DFT results

crystal & space group & theory & density of states N(E) averaged over approximately E$_F$ ± 0.2 eV [states/eV per atom] & average Fermi velocity [10⁵ m/s] \\
\hline
cubic tungsten trisulphide & No. 221 & DFT (LDA) & 0.616 & 5.748 \\